Calculated properties

trigonal Rb3NaZn2F8 [P-3m1] by r2SCAN meta-GGA => Zn quadrupolar coupling constant CQ (absolute value) 12.4 MHz, highest-frequency Zn NQR line 3.73 MHz
orthorhombic MgTlSb [Pnma] by r²SCAN+rVV10 => modulus of rigidity (G) 19.5 GPa, Young's modulus 49.8 GPa, Poisson's ratio ν 0.28, theoretical density 6.87 g/cm3, bulk modulus −V(∂P/∂V) 37.2 GPa, universal anisotropic index 0.52
Ag2CuPuO6 [C2/m] by r²SCAN+U => computed fundamental gap including spin–orbit effects 0.00 eV
rhombohedral Cd3ZnBr8 [R-3m] by r²SCAN+rVV10 => me* (∥ ab) 0.28 m_e, me*[001] 0.31 m_e
triclinic Ba6ZnCo5Si6O24 [P1] by r²SCAN+U => computed Eg^dir 3.57 eV
triclinic WS8Cl6 [P-1] by r2SCAN meta-GGA => r2SCAN band gap without spin-orbit coupling 0.66 eV
tetragonal Y5RhIr4 [P4/mmm] by r2SCAN meta-GGA => Y–Ir nearest-neighbor distance 2.94 Å, Y–Rh nearest-neighbor distance 2.96 Å
tetragonal Sc5Au4Sn [P4/mmm] by r2SCAN meta-GGA => orbital-resolved DOS at EF for Sc 3d (eV⁻¹ per Sc atom) 0.95, orbital-resolved DOS at EF for Au 5d (eV⁻¹ per Au atom) 0.095, orbital-resolved DOS at EF for Sn 5s (eV⁻¹ per Sn atom) 0.062, orbital-resolved DOS at EF for Sn 5p (eV⁻¹ per Sn atom) 0.23